| compound | space group | theory | remark | energy of mixing from NaInSe2 and NaInS2 in the P-3m1 structure [meV/atom] |
|---|---|---|---|---|
| Na3In3Se4S2 | #12 | HSE | doubtful: it includes the strain energy of another functional's geometry | 5.804 |